With optB86b-vdW, we obtain for Ir4CuAl3 [P4/mmm] a formation energy from the elements of -0.68 eV per atom.
With r2SCAN, we obtain for IrAgCu2 [P4/mmm] (at 10 GPa) a lowest zone-centre optic mode frequency (negative when imaginary) of 100.1 1/cm.
With PBEsol, we obtain for rhombohedral CuGePSe [No. 160] a volume of 20.1 Å3/atom.
Calculations on rhombohedral Nb2PdC [No. 166] with PBEsol yield a lowest zone-centre optic mode frequency (negative when imaginary) of 84.06 1/cm.
With vdW-DF2, we obtain for rhombohedral CsScS2 [No. 166] a theoretical smallest valence-to-conduction band gap at the same k-point of 2.289 eV.
Calculations on rhombohedral CdGa4As4S [No. 160] with HSE06 yield a theoretical band-gap energy of 1.30 eV.
Calculations on trigonal InAl5AsSb5 [No. 156] with B1WC yield a theoretical smallest valence-to-conduction band gap at the same k-point of 1.325 eV.
With r2SCAN, we obtain for monoclinic CsAg2Cl2I [No. 11] an average electron effective mass of 0.48 m_0.
With PBEsol, we obtain for triclinic SnGe7Si4 [No. 1] (+1.6% biaxial strain parallel to (001)) (remark: without LO-TO splitting) an ω_max(Γ) of 447 1/cm.
With PBEsol, we obtain for CsLiPdH2 [I4mm] a volume of 18.8 Å3/atom.
With PET-OMAD-S (machine-learned potential), we obtain for CuAu-type NbIr ((110) in-plane biaxial strain of +1.6%, no out-of-plane cell relaxation) (remark: without LO-TO splitting) an ω_max(Γ) of 188 1/cm.
With HSE06, we obtain for Hf2N [P-3m1] a formation energy from the elements of -1.29 eV per atom.
With PBEsol, we obtain for tetragonal Sr2AlO3H [No. 107] (+1.5% biaxial strain parallel to (110)) a static dielectric constant ε_0 of 12.8.
With PET-OMat-S (machine-learned potential), we obtain for MnP-type PdSi [No. 62] (-2.4% biaxial strain parallel to (100)) an E_strain of 10.91 meV per atom and an average of the two in-plane principal stresses (tension taken as positive) of -4.897 GPa.
Calculations on hexagonal ScZrN [No. 187] with HISS+SOC yield a density of states N(E) averaged over approximately E_F ± 0.2 eV of 0.251 states/eV per atom.
With rSCAN, we obtain for tetragonal AgRh2Si [No. 123] a formation energy from the elements of -0.44 eV per atom.